Computed values

With DFT (r2SCAN), we obtain for Cr<sub>2</sub>Sc<sub>2</sub>CSi<sub>2</sub> in C2/m (at 12 GPa) a longest Cr–neighbour distance in the first coordination sphere of 1.849 Å and a dilatation ΔV/V of -6.513 %.
With DFT (PBEsol), we obtain for CrSb<sub>2</sub> in Pnn2 (-1% uniaxial strain along [100]) a longest Cr–neighbour distance in the first coordination sphere of 2.688 Å and an average Poisson strain of 0.330 %.
Calculations on Au<sub>5</sub>Cr<sub>3</sub> in Cmmm (+1.5% biaxial strain in the (001) plane) with DFT (PBEsol) (remark: not the ground state) yield a longest Cr–neighbour distance in the first coordination sphere of 3.107 Å and a strain perpendicular to the (001) plane of -1.876 %.